Simulation summary

Q: What does r2SCAN meta-GGA give for trigonal CaTaAsO6 [P-31c] (absolute temperature 600 K)?
A: The κ_lat is 2.9 W/mK, the isotopically pure lattice thermal conductivity is 2.9 W/mK, the lattice thermal conductivity at a grain size of 100 nm is 2.4 W/mK, the lattice thermal diffusivity is 0.97 mm²/s, the isochoric heat capacity Cv is 3.04 MJ/(m³ K) and the specific-heat-weighted anharmonic phonon linewidth in percent of frequency is 4.2.